Computed values

ordered Sn1.75Ge0.25SiC (space group Cm, #8) was studied in r2SCAN, where its mean distance from Ge to its nearest neighbour equals 2.506 Å and its mean distance from Sn to its nearest neighbour equals 2.560 Å.